Relaxed structures from a DFT study of these cases:
- an N vacancy with added 2 H near the interface of Al2SiO5 on GaN(0001)
- an N vacancy near the interface of Al2SiO5 on GaN(0001)

They can include metastable forms and reference structures, such as a clean host or a free molecule. Learned potentials proposed many of the starting structures, and made any amorphous part.

A periodic cell (Al30Ga75H6N74O76Si15, charge -2, net moment 1 μB), relaxed in HSE06:
276
Lattice="11.4785 0 0 -0.4415 11.47 0 0.5053 -0.5656 23.5528" pbc="T T T"
N 3.588 0.93 0.026
N 0.997 10.142 0.041
N 0.467 1.667 0.057
N 2.697 3.97 0.088
N 8.072 5.555 0.078
N 10.282 7.852 0.069
N 7.234 8.605 0.055
N 9.378 10.874 0.076
Ga 8.456 0.73 0.506
Ga 5.386 1.498 0.498
Ga 10.684 3.008 0.646
Ga 7.572 3.733 0.553
Ga 4.51 4.523 0.587
Ga 1.42 5.307 0.634
Ga 9.87 6.01 0.623
Ga 6.692 6.826 0.641
Ga 3.636 7.541 0.554
Ga 5.848 9.841 0.58
Ga 2.819 10.564 0.605
Ga 2.244 2.196 0.691
Ga 0.587 8.338 0.665
Ga 8.933 9.087 0.734
Ga -0.336 11.382 0.719
N 8.463 0.691 2.482
N 5.391 1.451 2.473
N 7.589 3.744 2.514
N 4.51 4.507 2.548
N 3.613 7.57 2.538
N 5.839 9.886 2.539
N 2.285 2.198 2.608
N 10.678 2.986 2.582
N 1.42 5.305 2.575
N 9.817 6.043 2.571
N 6.716 6.815 2.589
N 0.556 8.339 2.592
N 8.938 9.101 2.643
N 2.752 10.622 2.556
N -0.352 11.376 2.629
Ga 6.705 0.194 3.185
Ga 3.64 0.929 3.2
Ga 0.515 1.702 3.239
Ga 8.9 2.471 3.179
Ga 5.825 3.228 3.174
Ga 2.748 4.007 3.187
Ga 11.137 4.77 3.215
Ga 8.037 5.526 3.193
Ga 4.939 6.295 3.189
Ga 1.881 7.069 3.239
Ga 10.267 7.82 3.24
Ga 7.146 8.599 3.223
Ga 4.072 9.349 3.202
Ga 9.343 10.901 3.234
Ga 1.002 10.121 3.25
N 6.702 0.188 5.146
N 3.617 0.939 5.146
N 8.909 2.465 5.13
N 5.819 3.226 5.129
N 2.74 4.008 5.13
N 8.035 5.522 5.147
N 4.937 6.299 5.144
N 0.513 1.692 5.169
N 11.135 4.76 5.153
N 1.866 7.069 5.177
N 10.257 7.828 5.181
N 7.144 8.599 5.171
N 4.056 9.366 5.162
N 0.987 10.125 5.192
N 9.354 10.888 5.173
Ga 11.565 -0.09 5.832
Ga 8.471 0.69 5.799
Ga 5.361 1.454 5.813
Ga 2.288 2.224 5.77
Ga 10.674 2.975 5.782
Ga 7.58 3.731 5.777
Ga 4.503 4.511 5.778
Ga 1.425 5.276 5.787
Ga 9.807 6.033 5.779
Ga 6.7 6.804 5.781
Ga 3.634 7.583 5.816
Ga 0.548 8.342 5.828
Ga 8.914 9.1 5.808
Ga 5.814 9.872 5.814
Ga 2.746 10.647 5.864
N 8.487 0.682 7.742
N 2.236 2.259 7.683
N 10.671 2.976 7.725
N 7.577 3.722 7.731
N 4.499 4.511 7.727
N 1.421 5.286 7.727
N 9.815 6.025 7.717
N 6.697 6.8 7.73
N 11.558 -0.106 7.787
N 5.331 1.453 7.762
N 3.635 7.587 7.764
N 0.552 8.339 7.768
N 8.914 9.089 7.761
N 5.805 9.872 7.77
N 2.731 10.668 7.83
Ga 11.147 4.749 8.345
Ga 8.036 5.521 8.306
Ga 6.698 0.207 8.355
Ga 0.509 1.695 8.37
Ga 8.923 2.467 8.374
Ga 5.798 3.223 8.387
Ga 2.733 4.007 8.369
Ga 4.933 6.282 8.398
Ga 1.879 7.053 8.39
Ga 10.259 7.811 8.357
Ga 7.135 8.586 8.381
Ga 9.348 10.864 8.432
Ga 3.528 1.03 8.55
Ga 4.034 9.37 8.47
Ga 0.984 10.115 8.481
N 8.063 5.519 10.233
N 6.806 0.206 10.264
N 0.506 1.658 10.33
N 8.966 2.481 10.333
N 5.82 3.209 10.342
N 2.748 3.975 10.323
N 11.175 4.726 10.297
N 1.897 7.003 10.324
N 10.267 7.753 10.292
N 7.128 8.56 10.327
N 4.95 6.229 10.351
N 4.051 9.304 10.434
N 0.934 10.018 10.438
N 9.352 10.828 10.415
Ga 2.418 2.027 10.695
Ga 9.826 5.987 10.836
Ga 7.606 3.768 10.858
Ga 1.454 5.234 10.946
Ga 6.718 6.759 10.883
Ga 0.541 8.228 10.918
Ga 5.838 9.901 10.926
Ga 11.567 -0.116 11.02
Ga 8.516 0.698 10.968
Ga 10.736 2.969 10.957
Ga 4.486 4.467 11.019
Ga 8.912 8.999 10.998
Ga 5.553 1.409 11.075
Ga 3.644 7.476 11.106
H 4.357 0.461 11.4
Ga 2.732 10.37 11.421
H 2.465 0.27 11.777
H 9.029 8.632 12.489
O 2.349 2.239 12.64
O 6.072 10.45 12.617
O 7.696 3.856 12.707
O 9.844 5.687 12.7
O 6.876 6.396 12.674
O 0.965 8.162 12.747
O 11.199 0.364 12.887
O 8.484 1.116 12.851
O 5.658 1.931 12.911
O 11.146 3.139 12.867
O 4.231 4.157 12.9
O 1.202 5.432 12.852
O 3.594 6.952 12.866
O 3.414 9.822 13.099
Al 0.769 1.793 13.408
Al 3.96 2.212 13.531
Al 7.29 2.313 13.47
Al 11.17 4.806 13.473
Al 8.249 5.459 13.493
Al 2.169 6.627 13.765
Al 9.637 0.194 13.876
O 8.207 10.13 14.006
Si 6.516 10.112 14.089
Si 0.58 8.799 14.179
Al 6.375 7.031 14.263
O 3.587 0.725 14.365
Si 4.297 4.745 14.421
Si 2.948 10.623 14.386
O 10.526 8.847 14.501
O 1.348 10.184 14.487
O 8.153 7.035 14.611
O 6.025 8.659 14.563
O 5.563 5.6 14.849
Al 8.851 8.639 14.824
O 8.79 4.511 14.882
O 0.935 1.742 15.094
O 4.099 3.207 15.102
O 2.971 5.481 15.098
O 1.197 7.519 15.068
O 6.543 -0.306 15.209
O 7.328 2.359 15.154
O 11.231 5.245 15.259
O 9.888 0.71 15.485
O 3.595 10.274 15.907
Si 9.809 4.764 16.024
Al 0.134 6.765 16.416
O 8.611 9.224 16.402
Al 1.091 0.838 16.49
Si 6.742 2.425 16.595
Al 5.636 -0.367 16.662
Al 3.671 2.447 16.737
O 5.352 1.536 16.809
O 10.141 3.369 16.84
Al 2.804 5.066 16.948
O 0.81 10.616 16.912
Al 9.523 1.339 17
O 1.803 3.529 16.987
O 9.742 6.117 16.957
O 2.738 1.008 17.205
O 6.65 3.879 17.228
O 1.493 6.2 17.414
O 11.207 8.172 17.377
Al 2.685 10.675 17.41
O 7.817 1.588 17.566
Al 0.262 3.243 17.695
O 4.051 3.916 17.723
O 3.914 6.622 17.686
O 6.736 6.775 17.74
Si 8.169 9.694 17.822
O 6.559 10.134 17.786
O 11.35 1.395 17.855
Si 0.43 9.437 17.972
O 9.409 -0.294 18.215
Al 8.462 6.732 18.215
O 2.059 9.072 18.202
O 4.238 10.856 18.244
Al 2.44 7.337 18.449
Si 5.342 6.904 18.519
Al 5.596 4.094 18.59
O 8.485 8.437 18.802
O 11.335 4.105 19.143
Al 10.787 0.156 19.235
O 4.985 8.314 19.248
Al 5.459 10.067 19.225
O 11.267 10.193 19.209
O 8.856 5.311 19.26
Al 7.56 1.736 19.415
O 9.188 2.55 19.452
O 5.392 5.593 19.543
O 6.208 2.819 19.634
Si 9.789 4.09 19.653
O 7.114 0.087 19.989
O 2.075 6.962 20.045
O 10.704 0.909 20.883
O 5.357 10.017 21.075
O 1.749 -0.371 21.302
O 7.68 2.011 21.337
O 1.429 2.573 21.311
O 10.147 3.822 21.28
O 2.327 4.734 21.314
O 9.394 7.306 21.31
O 8.036 9.833 21.343
O 4.613 2.64 21.402
O 6.351 7.498 21.351
O 2.929 9.046 21.364
Al 9.454 2.151 21.534
Si 6.244 2.949 21.521
O 6.693 4.492 21.493
Al 5.662 5.882 21.524
O 0.298 6.038 21.475
Si 2.413 6.365 21.498
O 4.049 6.688 21.495
O 0.238 8.65 21.459
Si 6.762 10.791 21.487
Al 0.474 4.242 21.596
Al 4.607 8.443 21.559
Al 7.929 8.126 21.72
Al 0.841 0.996 21.761
Al 3.055 3.217 21.802
Si 1.523 9.595 21.826
Si 10.878 7.322 21.872
H 4.041 0.362 22.56
H 8.534 5.006 22.613
H 9.884 10.229 22.612
N 7.18 -0.337 23.245
N 9.471 1.936 23.422
N 6.314 2.697 23.407
N 2.315 6.534 23.365
N 11.693 4.178 23.517
N 5.472 5.724 23.53
N 4.63 8.744 23.501

A periodic cell (Al30Ga75H6N74O76Si15, charge -2, net moment 1 μB), relaxed in HSE06:
276
Lattice="11.4785 0 0 -0.4415 11.47 0 0.5053 -0.5656 23.5528" pbc="T T T"
N 3.584 0.925 0.005
N 0.461 1.664 0.037
N 10.271 7.845 0.044
N 7.231 8.6 0.039
N 0.988 10.138 0.019
N 2.69 3.963 0.071
N 8.065 5.548 0.063
N 9.371 10.872 0.06
Ga 8.455 0.73 0.504
Ga 5.38 1.496 0.486
Ga 7.564 3.729 0.549
Ga 3.63 7.532 0.532
Ga 10.679 3.002 0.64
Ga 4.5 4.515 0.576
Ga 1.411 5.293 0.623
Ga 9.864 6.002 0.604
Ga 6.688 6.821 0.625
Ga 0.575 8.33 0.636
Ga 5.846 9.837 0.56
Ga 2.812 10.559 0.58
Ga 2.237 2.189 0.674
Ga 8.929 9.085 0.717
Ga -0.345 11.382 0.699
N 8.457 0.691 2.474
N 5.385 1.446 2.455
N 7.584 3.736 2.509
N 4.501 4.493 2.537
N 3.605 7.551 2.508
N 5.84 9.882 2.511
N 2.743 10.612 2.53
N 2.279 2.189 2.588
N 10.675 2.978 2.576
N 1.414 5.286 2.564
N 9.811 6.032 2.553
N 6.711 6.809 2.57
N 0.545 8.322 2.559
N 8.933 9.1 2.624
N -0.367 11.381 2.608
Ga 4.074 9.331 3.149
Ga 6.699 0.191 3.166
Ga 3.633 0.923 3.176
Ga 0.518 1.701 3.237
Ga 8.899 2.466 3.18
Ga 5.82 3.22 3.166
Ga 2.741 3.989 3.188
Ga 11.129 4.761 3.208
Ga 8.031 5.52 3.18
Ga 4.936 6.282 3.166
Ga 1.871 7.055 3.21
Ga 10.255 7.81 3.216
Ga 7.143 8.594 3.203
Ga 0.978 10.11 3.199
Ga 9.332 10.9 3.221
N 6.693 0.186 5.124
N 3.613 0.918 5.117
N 8.913 2.46 5.135
N 5.817 3.216 5.12
N 2.734 3.977 5.137
N 11.128 4.751 5.148
N 8.028 5.519 5.131
N 4.938 6.28 5.115
N 1.855 7.05 5.145
N 7.14 8.595 5.149
N 4.072 9.329 5.093
N 0.94 10.109 5.127
N 0.531 1.697 5.173
N 10.236 7.818 5.152
N 9.333 10.895 5.161
Ga 2.728 10.588 5.729
Ga 11.548 -0.081 5.802
Ga 8.447 0.69 5.805
Ga 5.352 1.444 5.798
Ga 2.31 2.191 5.813
Ga 10.682 2.967 5.794
Ga 7.58 3.73 5.769
Ga 4.499 4.502 5.766
Ga 1.421 5.259 5.778
Ga 9.799 6.027 5.768
Ga 6.695 6.802 5.763
Ga 3.629 7.559 5.767
Ga 0.529 8.325 5.778
Ga 8.906 9.101 5.789
Ga 5.81 9.872 5.78
N 2.685 10.509 7.626
N 5.309 1.456 7.742
N 10.7 2.964 7.745
N 7.585 3.734 7.718
N 4.495 4.514 7.709
N 1.422 5.261 7.718
N 9.808 6.026 7.707
N 6.694 6.815 7.712
N 3.627 7.539 7.705
N 0.518 8.314 7.712
N 8.905 9.107 7.742
N 5.8 9.886 7.737
N 11.525 -0.069 7.755
N 8.44 0.696 7.761
N 2.317 2.187 7.764
Ga 11.143 4.755 8.344
Ga 8.029 5.538 8.303
Ga 1.863 7.051 8.345
Ga 10.239 7.818 8.338
Ga 0.922 10.106 8.347
Ga 6.641 0.226 8.385
Ga 0.565 1.698 8.418
Ga 8.93 2.48 8.37
Ga 5.796 3.241 8.366
Ga 2.748 3.991 8.384
Ga 4.934 6.281 8.381
Ga 7.126 8.605 8.361
Ga 4.034 9.313 8.363
Ga 9.319 10.891 8.413
Ga 3.559 0.783 8.496
N 8.071 5.597 10.232
N 6.569 0.328 10.332
N 8.984 2.515 10.333
N 5.859 3.377 10.298
N 2.749 4.104 10.335
N 11.163 4.769 10.298
N 4.943 6.323 10.33
N 1.861 7.088 10.276
N 10.271 7.827 10.273
N 7.112 8.637 10.313
N 4.029 9.321 10.334
N 0.855 10.143 10.317
N 0.659 1.718 10.391
N 9.271 10.918 10.398
Ga 2.716 10.787 10.601
Ga 7.63 3.83 10.838
Ga 9.831 6.058 10.829
Ga 8.372 0.77 10.94
Ga 1.427 5.336 10.928
Ga 6.708 6.826 10.883
Ga 0.553 8.353 10.884
Ga 5.778 9.958 10.874
Ga 11.499 -0.024 10.993
Ga 5.171 1.677 11
Ga 2.593 2.25 10.972
Ga 10.775 2.997 10.96
Ga 4.503 4.58 11.025
Ga 8.902 9.061 10.972
Ga 3.6 7.554 11.055
H 3.238 -0.02 12.009
H 9.036 8.69 12.463
O 7.634 3.861 12.695
O 9.812 5.714 12.686
O 6.849 6.429 12.678
O 0.927 8.246 12.701
O 5.833 10.212 12.688
O 8.353 1.093 12.826
O 2.214 2.233 12.84
O 1.166 5.478 12.84
O 3.556 6.946 12.79
O 11.108 0.389 12.892
O 5.556 1.853 12.885
O 11.075 3.169 12.897
O 4.212 4.167 12.897
H 4.412 9.768 13.129
Al 7.175 2.309 13.426
Al 0.626 1.805 13.508
Al 11.138 4.846 13.464
Al 8.222 5.453 13.473
O 3.532 9.572 13.52
Al 3.897 2.166 13.559
Al 9.531 0.209 13.846
Al 2.176 6.633 13.754
O 8.126 10.124 13.963
Si 0.552 8.822 14.149
Si 6.464 10.067 14.152
Al 6.379 7.012 14.3
O 3.581 0.688 14.44
Si 4.285 4.727 14.421
O 10.5 8.885 14.489
O 1.339 10.188 14.509
O 8.162 7.028 14.607
Si 2.926 10.602 14.566
O 6.049 8.622 14.715
Al 8.828 8.646 14.805
O 8.774 4.51 14.864
O 5.557 5.576 14.851
O 1.167 7.527 15.022
O 7.203 2.394 15.111
O 4.061 3.2 15.11
O 2.97 5.501 15.088
O 6.453 -0.315 15.218
O 0.81 1.728 15.191
O 11.208 5.267 15.254
O 9.738 0.751 15.443
Si 9.782 4.782 16.012
O 3.547 10.314 16.091
Al 0.121 6.785 16.392
O 8.581 9.276 16.366
Al 1.091 0.851 16.576
Si 6.698 2.451 16.58
Al 5.604 -0.334 16.726
O 5.313 1.561 16.839
Al 3.64 2.48 16.771
O 10.117 3.386 16.826
Al 2.796 5.101 16.944
O 9.716 6.133 16.948
Al 9.49 1.37 16.981
O 1.794 3.56 16.981
O 0.819 10.638 16.969
O 6.633 3.905 17.221
O 2.711 1.059 17.311
O 1.483 6.237 17.398
O 11.2 8.195 17.351
O 7.78 1.608 17.538
Al 2.666 10.731 17.579
Al 0.241 3.262 17.67
O 4.038 3.956 17.728
O 3.897 6.657 17.694
O 6.717 6.79 17.736
Si 8.14 9.718 17.796
O 6.523 10.152 17.783
O 11.312 1.409 17.866
Si 0.401 9.446 17.998
O 9.369 -0.269 18.194
Al 8.443 6.74 18.209
O 2.023 9.097 18.293
O 4.234 10.931 18.365
Si 5.328 6.926 18.524
Al 2.42 7.357 18.462
Al 5.59 4.114 18.59
O 8.466 8.456 18.765
O 11.316 4.115 19.123
Al 10.733 0.171 19.233
O 8.837 5.314 19.249
O 11.191 10.192 19.215
O 4.981 8.335 19.265
Al 5.469 10.089 19.261
Al 7.545 1.742 19.397
O 9.172 2.551 19.419
O 5.384 5.61 19.542
O 6.197 2.826 19.622
Si 9.77 4.091 19.636
O 7.124 0.087 19.991
O 2.064 6.949 20.05
O 10.68 0.914 20.882
O 5.368 10.025 21.099
O 1.73 -0.378 21.273
O 7.673 2.016 21.323
O 1.419 2.567 21.289
O 10.131 3.814 21.262
O 2.321 4.726 21.302
O 9.386 7.312 21.279
O 6.35 7.498 21.339
O 2.931 9.057 21.347
O 8.044 9.835 21.337
O 4.607 2.636 21.39
O 0.241 8.634 21.435
Al 9.441 2.152 21.537
Si 6.237 2.95 21.512
O 6.689 4.492 21.479
Al 5.662 5.883 21.516
O 0.267 6.018 21.454
Si 2.419 6.352 21.495
O 4.048 6.688 21.488
Al 4.606 8.444 21.544
Si 6.775 10.797 21.494
Al 0.461 4.234 21.579
Al 0.827 0.992 21.742
Al 7.926 8.127 21.709
Al 3.046 3.207 21.787
Si 10.868 7.312 21.847
Si 1.517 9.591 21.805
H 4.042 0.361 22.539
H 8.524 4.994 22.598
H 9.867 10.232 22.596
N 7.185 -0.335 23.244
N 2.307 6.522 23.348
N 9.463 1.935 23.419
N 6.308 2.695 23.395
N 11.686 4.169 23.502
N 5.467 5.716 23.515
N 4.625 8.736 23.487

A periodic cell (Al30Ga75H4N74O76Si15, charge +1), relaxed in r2SCAN:
274
Lattice="11.4785 0 0 -0.4415 11.47 0 0.5053 -0.5656 23.5528" pbc="T T T"
N 3.577 0.929 0.024
N 0.977 10.14 0.038
N 0.448 1.669 0.071
N 2.665 3.97 0.073
N 8.042 5.548 0.067
N 10.263 7.837 0.061
N 7.218 8.599 0.058
N 9.368 10.867 0.088
Ga 5.368 1.502 0.502
Ga 3.599 7.542 0.535
Ga 8.457 0.709 0.558
Ga 7.539 3.745 0.586
Ga 4.472 4.524 0.582
Ga 1.377 5.303 0.606
Ga 9.848 6 0.607
Ga 6.668 6.822 0.633
Ga 5.825 9.816 0.582
Ga 2.8 10.559 0.592
Ga 2.23 2.196 0.688
Ga 10.68 3.014 0.673
Ga 0.565 8.331 0.652
Ga 8.923 9.073 0.733
Ga -0.345 11.377 0.727
N 8.462 0.679 2.512
N 5.386 1.446 2.476
N 7.579 3.739 2.533
N 4.493 4.497 2.543
N 3.597 7.559 2.526
N 5.831 9.874 2.534
N 2.279 2.189 2.609
N 10.675 2.979 2.603
N 1.401 5.292 2.559
N 9.806 6.031 2.561
N 6.704 6.804 2.582
N 0.544 8.329 2.583
N 8.931 9.093 2.643
N 2.743 10.616 2.551
N -0.36 11.372 2.639
Ga 6.7 0.179 3.179
Ga 3.631 0.921 3.196
Ga 0.514 1.694 3.25
Ga 8.897 2.465 3.19
Ga 5.813 3.228 3.171
Ga 2.729 3.999 3.182
Ga 11.126 4.767 3.22
Ga 8.03 5.527 3.193
Ga 4.927 6.288 3.174
Ga 1.866 7.055 3.226
Ga 10.258 7.807 3.233
Ga 7.141 8.587 3.215
Ga 4.061 9.335 3.181
Ga 0.991 10.108 3.237
Ga 9.342 10.884 3.244
N 6.714 0.168 5.133
N 8.914 2.453 5.141
N 5.827 3.227 5.123
N 2.732 3.988 5.138
N 8.038 5.521 5.146
N 4.939 6.287 5.129
N 4.061 9.344 5.14
N 3.625 0.925 5.157
N 0.523 1.685 5.189
N 11.13 4.748 5.161
N 1.858 7.051 5.168
N 10.251 7.816 5.177
N 7.144 8.586 5.161
N 0.979 10.11 5.182
N 9.354 10.876 5.183
Ga 11.564 -0.102 5.831
Ga 8.474 0.677 5.804
Ga 5.397 1.447 5.764
Ga 2.292 2.209 5.783
Ga 10.678 2.966 5.794
Ga 7.595 3.733 5.769
Ga 4.499 4.507 5.76
Ga 1.418 5.263 5.789
Ga 9.809 6.026 5.786
Ga 6.699 6.796 5.778
Ga 3.631 7.562 5.795
Ga 0.541 8.327 5.821
Ga 8.91 9.085 5.809
Ga 5.817 9.854 5.799
Ga 2.744 10.604 5.82
N 5.404 1.452 7.714
N 10.693 2.954 7.748
N 7.613 3.727 7.722
N 4.5 4.504 7.71
N 1.422 5.252 7.736
N 9.83 6.014 7.728
N 6.704 6.794 7.73
N 3.636 7.56 7.735
N 11.557 -0.11 7.787
N 8.489 0.672 7.756
N 2.283 2.203 7.752
N 0.552 8.329 7.763
N 8.913 9.076 7.764
N 5.814 9.854 7.75
N 2.738 10.614 7.792
Ga 3.639 0.941 8.284
Ga 5.832 3.25 8.332
Ga 8.049 5.53 8.319
Ga 6.716 0.162 8.355
Ga 0.517 1.668 8.39
Ga 8.934 2.454 8.382
Ga 2.751 3.994 8.367
Ga 11.146 4.732 8.369
Ga 4.94 6.28 8.39
Ga 1.881 7.039 8.364
Ga 10.259 7.803 8.368
Ga 7.136 8.576 8.401
Ga 9.346 10.849 8.43
Ga 4.057 9.323 8.466
Ga 0.972 10.107 8.476
O 3.71 1.177 10.195
N 8.077 5.542 10.249
N 6.705 0.181 10.296
N 5.853 3.276 10.272
N 2.753 3.993 10.334
N 11.17 4.694 10.34
N 4.949 6.241 10.346
N 1.894 7.011 10.293
N 10.267 7.761 10.306
N 0.526 1.638 10.378
N 8.959 2.459 10.358
N 7.128 8.569 10.356
N 4.067 9.275 10.398
N 0.901 10.084 10.43
N 9.294 10.84 10.409
Ga 7.622 3.792 10.846
Ga 5.47 1.49 10.875
Ga 2.275 2.23 10.88
Ga 1.445 5.27 10.934
Ga 9.837 5.995 10.874
Ga 6.713 6.767 10.91
Ga 0.559 8.263 10.889
Ga 11.492 -0.147 11.041
Ga 8.446 0.683 10.979
Ga 10.716 2.939 11.011
Ga 4.518 4.493 10.995
Ga 8.907 8.998 11.019
Ga 5.797 9.863 10.992
Ga 3.639 7.509 11.065
Ga 2.758 10.539 11.437
H 9.025 8.734 12.525
O 5.555 1.857 12.704
O 2.298 2.074 12.741
O 7.648 3.836 12.7
O 9.84 5.596 12.731
O 6.837 6.381 12.707
O 0.806 7.876 12.708
O 5.829 10.316 12.745
O 11.078 0.295 12.936
O 8.368 1.062 12.868
O 4.213 4.129 12.852
O 1.27 5.301 12.852
O 3.558 7.109 12.858
O 11.184 3.017 13.014
Al 7.166 2.283 13.382
Al 0.731 1.583 13.499
Al 3.966 2.095 13.526
Al 11.208 4.74 13.476
Al 8.22 5.431 13.521
Al 2.137 6.627 13.698
O 1.376 10.013 13.947
Al 9.507 0.192 13.958
Si 0.501 8.676 14.079
O 8.071 10.128 14.135
O 3.863 0.508 14.19
Si 6.352 10.066 14.222
Al 6.332 6.998 14.315
Si 4.279 4.666 14.38
O 10.482 8.823 14.491
O 8.117 7.034 14.642
O 5.936 8.598 14.733
Si 2.275 11.074 14.771
O 5.54 5.513 14.867
Al 8.812 8.633 14.872
O 1.47 0.843 14.998
O 8.689 4.52 14.964
O 2.996 5.505 15.039
O 7.041 2.448 15.056
O 3.98 3.137 15.053
O 1.166 7.492 15.064
O 11.219 5.2 15.237
O 6.436 -0.324 15.342
O 9.846 0.918 15.498
Si 9.791 4.794 16.025
O 2.932 10.248 15.969
Al 0.165 6.702 16.424
Si 6.591 2.57 16.537
O 8.833 9.192 16.489
Al 1.139 0.932 16.771
Al 3.495 2.455 16.787
O 1.577 2.857 16.762
O 5.224 1.706 16.855
O 10.123 3.419 16.863
Al 3.108 5.453 16.855
O 9.813 6.192 16.943
O 0.366 10.66 16.875
Al 6.196 -0.006 16.992
Al 9.472 1.367 17.12
O 6.629 3.976 17.257
O 7.563 1.43 17.441
O 1.52 5.971 17.354
O 2.783 0.913 17.515
O 3.902 4.032 17.628
O 3.851 6.891 17.643
Al 2.958 10.719 17.613
Al 11.686 3.227 17.744
O 0.251 8.018 17.668
O 6.714 6.882 17.763
Si 8.33 9.662 17.896
O 6.741 10.092 17.877
O 11.267 1.423 17.994
Si 0.457 9.585 18.045
O 9.399 -0.247 18.249
Al 8.45 6.738 18.228
O 4.546 10.968 18.249
Al 2.073 7.461 18.387
O 2.1 9.362 18.41
Si 5.299 7.009 18.524
Al 5.496 4.126 18.584
O 8.615 8.402 18.87
O 9.103 2.54 19.137
O 11.321 4.11 19.184
O 8.813 5.279 19.198
Al 10.749 0.174 19.312
O 5.011 8.383 19.337
Al 5.615 10.058 19.302
O 11.164 10.169 19.308
Al 7.5 1.769 19.424
O 5.276 5.642 19.471
O 6.119 2.819 19.588
Si 9.719 4.035 19.582
O 7.171 0.112 20.046
O 2.029 6.983 20
O 10.624 0.937 20.949
O 5.375 10.057 21.132
O 10.049 3.743 21.209
O 1.691 -0.366 21.3
O 7.695 2.12 21.282
O 1.391 2.564 21.284
O 2.307 4.73 21.258
O 9.36 7.25 21.314
O 4.582 2.619 21.408
O 6.62 4.518 21.437
O 0.259 6.013 21.441
Si 2.374 6.363 21.447
O 6.334 7.497 21.35
O 2.911 9.084 21.353
O 8.046 9.817 21.355
Si 6.2 2.973 21.527
Al 0.424 4.22 21.508
Al 5.608 5.909 21.54
O 4.006 6.71 21.472
Al 4.579 8.467 21.519
O 0.22 8.627 21.461
Si 6.79 10.792 21.546
Al 9.42 2.13 21.681
Al 7.918 8.103 21.723
Al 0.805 1.002 21.781
Al 3.019 3.215 21.784
Si 1.492 9.598 21.816
Si 10.851 7.3 21.859
H 4.035 0.362 22.556
H 8.505 4.995 22.599
H 9.866 10.229 22.622
N 7.194 -0.325 23.283
N 2.283 6.523 23.342
N 6.296 2.704 23.398
N 9.437 1.929 23.511
N 11.65 4.161 23.468
N 5.441 5.723 23.524
N 4.61 8.742 23.489
